DFT results

PtTe$_{4}$ (C2/m, No. 12) | r²SCAN+rVV10 | shear modulus of elasticity: 16 GPa | tensile modulus: 44 GPa